When a Zn atom (bonded to 4 O at 1.90 to 2.00 Å) in non-crystalline In-Zn oxide of metal composition In:Zn = 2:1 (melt-quench model no. 3, without defects) is calculated with HSE06 on r²SCAN geometries (remark: such values missed their lab check; a learned potential made the glass), the quadrupole coupling C_Q of ⁶⁷Zn is 22.2 MHz.

We ran HSE06 on r²SCAN geometries on a Zn atom (bonded to 4 O at 1.96 to 2.15 Å) in non-crystalline Ga-Zn oxide of metal composition Ga:Zn = 1:5 (melt-quench model no. 7, without defects) (remark: such values missed their lab check; a learned potential made the glass) and found that its quadrupole coupling C_Q of ⁶⁷Zn is -15.9 MHz.

When a Zn atom (bonded to 4 O; 2.44 Å from the defect) at interstitial H (charge -1; as a hydroxyl; nearest metals Ga at 2.4 Å, Zn at 2.4 Å, Zn at 2.5 Å, Ga at 3.0 Å and Ga at 3.4 Å) in non-crystalline Ga-Zn oxide of metal composition Ga:Zn = 2:1 is calculated with LAK on r²SCAN geometries (remark: such values missed their lab check; a learned potential made the glass; metals trap two of the electrons; includes a lasting rearrangement of the glass), the quadrupole coupling C_Q of ⁶⁷Zn is -19.0 MHz.

We ran LAK on r²SCAN geometries on a Zn atom (bonded to 4 O; 3.50 Å from the defect) at interstitial H (charge +1; as a hydroxyl; nearest metals Zn at 2.4 Å, Zn at 2.4 Å, Zn at 2.4 Å, Zn at 2.7 Å and Ga at 2.7 Å) in non-crystalline Ga-Zn oxide of metal composition Ga:Zn = 1:1 (remark: such values missed their lab check; a learned potential made the glass; the sign means little, as η is near 1) and found that its quadrupole coupling C_Q of ⁶⁷Zn is -15.0 MHz.

We ran LAK on r²SCAN geometries on a Zn atom (bonded to 4 O; to 3 O without the defect; 3.62 Å from the defect) at an O vacancy with one H 2.1 Å away (charge -1; as H on metal; the missing O was bonded to 2 In and 2 Zn; the metals nearest to the vacant site are Zn at 1.7 Å, In at 2.0 Å, Zn at 2.3 Å, In at 2.6 Å and Zn at 2.6 Å) in amorphous In-Zn oxide (In:Zn = 1:3) (remark: such values missed their lab check; a learned potential made the glass; it may ionize in a larger cell; metals trap two of the electrons, and in HSE06 such forms are almost never as stable as charge +1) and found that its quadrupole coupling C_Q of ⁶⁷Zn is 37.5 MHz.

When a Zn atom (bonded to 4 O; 3.27 Å from the defect) at an O vacancy (charge 0; the missing O was bonded to 4 Zn; nearest metals Zn at 1.7 Å, Zn at 1.8 Å, Zn at 1.9 Å, Zn at 2.1 Å and Zn at 3.2 Å) in non-crystalline In-Zn oxide of metal composition In:Zn = 1:5 is calculated with DFT-r2SCAN (remark: such values missed their lab check; a learned potential made the glass; it may ionize in a larger cell), the quadrupole coupling C_Q of ⁶⁷Zn is 29.7 MHz and the field-gradient asymmetry η is 0.58.

When a Zn atom (bonded to 5 O; 3.46 Å from the defect) at interstitial H (charge -1; as a hydroxyl; nearest metals Ga at 2.4 Å, In at 2.5 Å, Ga at 2.5 Å, Zn at 2.6 Å and Zn at 2.6 Å) in amorphous In-Ga-Zn oxide (In:Ga:Zn = 5:1:6) is calculated with LAK on r²SCAN geometries (remark: such values missed their lab check; a learned potential made the glass; it may ionize in a larger cell; metals trap two of the electrons, and in HSE06 such forms are almost never as stable as charge +1; includes a lasting rearrangement of the glass), the quadrupole coupling C_Q of ⁶⁷Zn is -26.5 MHz.

When a Zn atom (neighbours O at 1.99, 2.03, 2.06 and 2.08 Å; H at 1.73 Å; nearest metal In at 2.93 Å; 1.73 Å from the defect) at an O vacancy with one H 2.7 Å away (charge -1; as H on metal; the missing O was bonded to 1 In and 2 Zn; the metals nearest to the vacant site are Zn at 1.2 Å, Zn at 1.8 Å, In at 2.3 Å, Ga at 2.9 Å and Ga at 2.9 Å) in amorphous InGaZnO4 is calculated with HSE06 on r²SCAN geometries (remark: such values missed their lab check; a learned potential made the glass; metals trap two of the electrons, and in HSE06 such forms are almost never as stable as charge +1), the quadrupole coupling C_Q of ⁶⁷Zn is 19.9 MHz and the field-gradient asymmetry η is 0.60.

We ran HSE06 on r²SCAN geometries on a Zn atom (bonded to 4 O; 3.56 Å from the defect) at an O vacancy (charge +2; the missing O was bonded to 1 In and 3 Zn; nearest metals Zn at 1.9 Å, Zn at 2.3 Å, In at 2.3 Å, Zn at 2.6 Å and Zn at 2.9 Å) in non-crystalline In-Zn oxide of metal composition In:Zn = 1:2 (remark: such values missed their lab check; a learned potential made the glass) and found that its quadrupole coupling C_Q of ⁶⁷Zn is 20.0 MHz.

When a Zn atom (bonded to 4 O; 3.60 Å from the defect) at an O vacancy (charge +2; the missing O was bonded to 1 Ga and 3 Zn; nearest metals Zn at 2.2 Å, Ga at 2.2 Å, Zn at 2.2 Å, Zn at 2.6 Å and Ga at 3.2 Å) in amorphous 2:1:3 indium-gallium-zinc oxide is calculated with DFT-r2SCAN (remark: such values missed their lab check; a learned potential made the glass; includes a lasting rearrangement of the glass), the quadrupole coupling C_Q of ⁶⁷Zn is 17.1 MHz and the field-gradient asymmetry η is 0.86.

When a Zn atom (bonded to 4 O; 3.73 Å from the defect) at interstitial H (charge -1; as a hydroxyl; nearest metals Zn at 2.3 Å, Zn at 2.5 Å, Zn at 2.5 Å, Zn at 2.6 Å and Ga at 2.9 Å) in amorphous In-Ga-Zn oxide (In:Ga:Zn = 1:1:4) is calculated with HSE06 on r²SCAN geometries (remark: such values missed their lab check; a learned potential made the glass; it may ionize in a larger cell; metals trap two of the electrons, and in HSE06 such forms are almost never as stable as charge +1; includes a lasting rearrangement of the glass), the quadrupole coupling C_Q of ⁶⁷Zn is 32.6 MHz.

We ran LAK on r²SCAN geometries on a Zn atom (with a share of the trapped electrons; neighbours O at 2.02, 2.12 and 2.18 Å; nearest metal Ga at 2.40 Å; 1.76 Å from the defect) at an O vacancy holding one H (charge -1; as H on metal; the missing O was bonded to 2 Ga and 1 Zn; nearest metals Zn at 1.8 Å, Ga at 1.9 Å, Ga at 2.1 Å, Zn at 2.7 Å and Ga at 3.4 Å) in non-crystalline Ga-Zn oxide of metal composition Ga:Zn = 1:2 (remark: such values missed their lab check; a learned potential made the glass; metals trap two of the electrons, and in HSE06 such forms are almost never as stable as charge +1) and found that its quadrupole coupling C_Q of ⁶⁷Zn is -24.4 MHz and its field-gradient asymmetry η is 0.53.